Calculated properties

compound	symmetry	system	method	remark	result
Si3≡Si• dangling bond near the HfSiO4/Si(001) interface	-	0.6 Å into the Si from interface 1, the upper (001) face of Si against HfSiO4, total charge +1, reaction: Si-H + H in a bond of the channel → bare Si + H2	r2SCAN meta-GGA	one path at one site in one model; the H2 is bound to the site; the reactants have a lower arrangement; only H's modes are counted; the same calculation in HSE06 missed its lab check	ZPE(TS) − ZPE(initial state), H isotope -0.072 eV; ZPE(TS) − ZPE(initial state), D isotope -0.051 eV; ZPE correction to the reverse activation energy (H) -0.047 eV; change in reverse barrier height due to zero-point energy, D case -0.033 eV; reaction ZPE change, products minus reactants, with ¹H -0.025 eV; difference in zero-point energy between products and reactants, with deuterium -0.018 eV
β-Si3N4	P6_3/m, No. 176	vacancy–hafnium defect pair (Va(N)–Hf(Si)), charge +3, on the N site with 3 Si at 1.73 Å, atom: Si with 3 N at 1.67 to 1.70 Å, 2.7 Å from the defect	r2SCAN meta-GGA	the vacancy's electrons may be shared out unevenly	ground-state Bader charge of Si 2.92 e; shift in the QTAIM atomic charge of Si from its value in the defect-free crystal -0.16 e
reaction of HF with TaO(OH)2–OTaO(OH)2 (model compound for Ta2O5) that cleaves the Ta–O linkage in aqueous solution	-	1 explicit waters added, 1 mol/L etchant, incoming group attaches to the metal first	PBE0-D3(BJ)/SMD//B3LYP-D4	this method missed its lab check; the metal has fewer neighbors than in many solids, so may react far more easily than its film; the metal may hold too few waters; ωB97M-V's barriers on metals are below measured ones; forms with a further bridge, which can be much lower, were left out	Δ‡G at 25 °C (greatest increase from the reactants or any preceding local minimum) 52.8 kJ mol⁻¹; log10(k_Eyring/s⁻¹) per bond at 25 °C with 1 mol/L etchant 3.5
interstitial H near the interface of amorphous SiO2 on β-Ga2O3(010)	-	0.0 Å into the β-Ga2O3 from interface 2, bonded to 1 O at charge +1, bonded to 1 Ga at charge -1, Fermi level at the VBM of β-Ga2O3, against H2 molecules	HSE06 hybrid DFT	one site in one model; not checked against measurements	defect formation energy in charge state +1 -5.03 eV; defect formation energy in charge state -1 3.69 eV
neutral complex [Fe(C6H6O7)(H2O)3] in water	-	octahedral, quintet, ligand bound by 1 alcohol OH and 2 carboxyl O, protonated at carboxyl O and coordinated alcohol O; ligand, in any protonation state: citrate	ωB97M-V/SMD//B3LYP-D4 with 12 explicit outer waters	-	total intrinsic atomic orbital (IAO) charge on the outer waters 0.11 e
a shorted capacitor of polar (Pca21) Hf0.5Zr0.5O2 (111) between Rh(111) electrodes	-	6 cation planes thick, ordered alloy, fcc Rh strained to fit the film, abrupt single-domain model, polarization counted from cubic fluorite, with 1/2 N added for each outermost cation at its top interface, at the bottom electrode	r2SCAN+rVV10	this method missed its lab check; includes any change in the interface's bonding	n-type SBH difference between polarization states (away from minus toward the electrode) -0.07 eV; effective electrode screening length (λ_eff) -0.010 Å
the gas-phase abstraction Ru(dmbd)(CO)3 + O → Ru(CH3C(CH2)C(CH2)CH2)(CO)3 + OH	-	dmbd: 2,3-dimethylbutadiene	transition-state theory with Eckart tunneling on ωB97M-V//ωB97X-D3(BJ)	not checked against measurements; in ωB97M-V at 300 °C it's limited by collisions, so only an upper bound; overstated, as the saddle lies below the reactants; the pair may be trapped as a complex	log10(k_∞/cm³ molecule⁻¹ s⁻¹) at 100 °C -9.2; log10(k_∞/cm³ molecule⁻¹ s⁻¹) at 200 °C -9.2; log10(k_∞/cm³ molecule⁻¹ s⁻¹) at 300 °C -9.2; log10(k_∞/cm³ molecule⁻¹ s⁻¹) at 400 °C -9.1
CHCHC adsorbed on Ir(211) already carrying 5.5 O adatoms per square nanometre	-	slab area 1.09 × 10⁻¹⁴ cm² per cell	rev-vdW-DF2	this method missed its lab check on clean surfaces	formation energy relative to CH4(g) and H2(g) 2.84 eV; change in adsorption energy relative to the clean surface (positive = weaker binding) 0.73 eV
OH-terminated m-HfO2(001) (7.6 bridging OH nm⁻²)	-	surface O atom (bonded to H and 2 Hf; donating an H bond to F; 0.2 Å below the adsorbate-free surface's top heavy atom) beside reacted F2 (split into 2 × F (on Hf)), coverage = 0.95/nm2	r2SCAN on r2SCAN+rVV10 geometries	other products may be lower	Bader charge on O in the ground state -1.32 e; QTAIM charge of O in the presence of the core hole, including the hole's charge -0.87 e
interstitial hydrogen in amorphous indium hafnium zinc oxide (In:Hf:Zn = 3:1:2)	-	145-atom cell, configuration 4	r2SCAN meta-GGA	a learned potential made the glass; not checked against measurements	arithmetic mean of the energies at all O sites, relative to the lowest-energy form found, at charge +1 0.84 eV; standard deviation of the energy over all O sites, charge +1 0.37 eV
amorphous Ga-Zn oxide (Ga:Zn = 1:5)	-	O atom (bonded to 3 Ga at 1.83 to 1.90 Å), defect-free, quenched sample 5	r2SCAN with semicore states	such values missed their lab check; a learned potential made the glass	oxygen-17 quadrupolar coupling C_Q 5.64 MHz
tetragonal SrTiO3	I4/mcm	Pd on Ti's site, charge -2, spin 1, about Ci symmetry, nucleus: O with 1 Ti at 1.80 Å, 1 Pd at 2.12 Å and 4 Sr at 2.64 to 2.89 Å, 2.12 Å from the atom with the most spin, mean of 6 alike	HSE06 hybrid DFT	some of the distortion may be the host's own	¹⁷O Fermi contact term -43.7 MHz; anisotropic part b of the ¹⁷O hyperfine interaction (A∥ = a_iso + 2b) -6.39 MHz; ¹⁷O quadrupole coupling constant -1.82 MHz; EFG asymmetry parameter η 0.13; Voronoi atomic spin population ρ 0.076 electrons; atomic s spin population ρ_s (PAW sphere) 0.010 electrons